According to SG4, the (100) surface of Zr₂PdSi₂ in Immm (film thickness 7.6 Å) has a density of states within about 0.2 eV of the Fermi level of 0.826 states/eV per atom. According to HSE, the (010) surface of La3PdGe3 in Imm2 (10.8 Å film) has a density of states within about 0.2 eV of the Fermi level of 0.716 states/eV per atom. At the optPBE-vdW level, the (112̄0) surface of Sc₂NS in P6₃/mmc (film thickness 5.0 Å) shows a density of states within about 0.2 eV of the Fermi level of 0.907 states/eV per atom. At the GGA-PBEsol level, the (11-20) surface of IrB3 in P-6m2 (4.4 Å film) shows a density of states within about 0.2 eV of the Fermi level of 0.433 states/eV per atom. According to r²SCAN+SOC, the (110) surface of CsCl-type UAs (film thickness 9.8 Å) has a density of states within about 0.2 eV of the Fermi level of 0.898 states/eV per atom, a largest spin moment on one atom of 2.704 μB and a largest orbital moment on one atom, in size of 1.211 μB. According to GGA-PBEsol, the (001) surface of RuNiGeSi in P2₁ (film thickness 13.9 Å) has a density of states within about 0.2 eV of the Fermi level of 0.373 states/eV per atom. At the DFT-LDA level, the (112̄0) surface of Ba₂PtAl in R3m (film thickness 4.4 Å) (remark: doubtful) shows a density of states within about 0.2 eV of the Fermi level of 0.606 states/eV per atom. According to HSE, the (0001) surface of Ti2TaMo2 in R-3m (9.2 Å film) has a density of states within about 0.2 eV of the Fermi level of 0.944 states/eV per atom. At the r²SCAN+SOC level, the (101̄0) surface of Ba₂Pt₄InSn in P3̄m1 (film thickness 12.0 Å) shows a density of states within about 0.2 eV of the Fermi level of 0.548 states/eV per atom. At the HSE level, the (001) surface of Ru4Ni in Immm (13.1 Å film) shows a density of states within about 0.2 eV of the Fermi level of 0.704 states/eV per atom. At the GGA-PBEsol level, the (110) surface of CaLa₅ in P4/mmm (film thickness 7.7 Å) (remark: doubtful) shows a density of states within about 0.2 eV of the Fermi level of 1.421 states/eV per atom. According to GGA-PBEsol, the (010) surface of Mg₂NiGa₃ in Cmcm (film thickness 8.5 Å) (remark: doubtful) has a density of states within about 0.2 eV of the Fermi level of 0.392 states/eV per atom. According to GGA-PBEsol, the (100) surface of HfFeGe in I4/mmm (film thickness 5.6 Å) has a density of states within about 0.2 eV of the Fermi level of 0.709 states/eV per atom, a spin polarisation near the Fermi level of -17.57 % and a largest spin moment on one atom of 2.017 μB. According to GGA-PBEsol, the (101̄0) surface of Zr₂NiZn₃ in P6₃/mmc (film thickness 8.8 Å) has a density of states within about 0.2 eV of the Fermi level of 0.930 states/eV per atom, a spin polarisation near the Fermi level of 1.65 % and a largest spin moment on one atom of 0.381 μB. At the vdW-DF-cx level, the (110) surface of Rh₅Pt in P4/mmm (film thickness 5.7 Å) shows a density of states within about 0.2 eV of the Fermi level of 1.615 states/eV per atom. At the GGA-PBEsol level, Rb₂RuCl₅Br in I4mm shows a density of states within about 0.2 eV of the Fermi level of 0.644 states/eV per atom, a spin polarisation near the Fermi level of -99.93 %, a shear modulus (Hill average) of 7.04 GPa, a Young's modulus (Hill average) of 18.09 GPa, an elastic constant C11 of 24.67 GPa and an elastic constant C12 of 7.02 GPa. At the GGA-PBEsol level, the (101̄0) surface of Ta₄W₅ in P3̄m1 (film thickness 7.8 Å) shows a density of states within about 0.2 eV of the Fermi level of 0.976 states/eV per atom. According to GGA-PBEsol, the (110) surface of CoPt₈ in I4/mmm (film thickness 11.7 Å) has a density of states within about 0.2 eV of the Fermi level of 1.414 states/eV per atom, a spin polarisation near the Fermi level of -27.44 % and a largest spin moment on one atom of 2.131 μB. According to r²SCAN, the (0001) surface of FeCo₂Ni₂ in R3̄m (film thickness 10.1 Å) has a density of states within about 0.2 eV of the Fermi level of 1.091 states/eV per atom, a spin polarisation near the Fermi level of -73.51 % and a largest spin moment on one atom of 2.896 μB. According to HISS, a (010)-oriented film of IrRhAl₄ (film thickness ~7 Å, plane indexed on the ordered lattice, Pt replacing the outermost Al atoms) has a density of states within about 0.2 eV of the Fermi level of 0.416 states/eV per atom. At the r²SCAN level, the (110) surface of Pd₈AgGa₂ in C2/m (film thickness 11.4 Å) shows a density of states within about 0.2 eV of the Fermi level of 0.449 states/eV per atom. According to r²SCAN, a (100)-oriented film of MnCoSn₄ (thickness ≈ 10 Å) has a density of states within about 0.2 eV of the Fermi level of 0.578 states/eV per atom, a spin polarisation near the Fermi level of -27.93 % and a largest spin moment on one atom of 3.975 μB. At the GGA-PBEsol level, the (110) surface of NiAu₂Zn in P4mm (film thickness 8.1 Å) shows a density of states within about 0.2 eV of the Fermi level of 0.489 states/eV per atom. At the SOGGA level, the (110) surface of WMnFeAl in F4̄3m (film thickness 8.2 Å) shows a density of states within about 0.2 eV of the Fermi level of 0.820 states/eV per atom, a spin polarisation near the Fermi level of -32.45 % and a largest spin moment on one atom of 2.464 μB. At the r²SCAN level, the (100) surface of TaW₄ in I4/m (film thickness 14.2 Å) shows a density of states within about 0.2 eV of the Fermi level of 0.581 states/eV per atom. According to GGA-PBEsol, the (100) surface of TaW₄Mo₄ in I4/mmm (film thickness 9.5 Å) (remark: doubtful) has a density of states within about 0.2 eV of the Fermi level of 0.871 states/eV per atom. According to r²SCAN+D3(BJ), the (001) surface of La₂Rh₂Zn in C2/c (film thickness 11.5 Å) has a density of states within about 0.2 eV of the Fermi level of 0.593 states/eV per atom. At the DFT-LDA level, the (110) surface of Zr6C5 in C2/m (14.2 Å film) shows a density of states within about 0.2 eV of the Fermi level of 0.392 states/eV per atom. According to r²SCAN, the (101) surface of Pd3Al in I4/mcm (4.4 Å film) has a density of states within about 0.2 eV of the Fermi level of 0.491 states/eV per atom. According to r²SCAN, the (101) surface of Hf₃Si₂ in P4/mbm (film thickness 4.8 Å) has a density of states within about 0.2 eV of the Fermi level of 0.805 states/eV per atom. According to r²SCAN, a (111)-oriented film of Cu₂P (thickness ~12 Å, Au replacing the outermost Cu atoms) has a density of states within about 0.2 eV of the Fermi level of 0.438 states/eV per atom. At the r²SCAN+rVV10 level, the (110) surface of CoNi₂ in C2/c (film thickness 10.6 Å) shows a density of states within about 0.2 eV of the Fermi level of 0.972 states/eV per atom, a spin polarisation near the Fermi level of -71.52 % and a largest spin moment on one atom of 2.050 μB.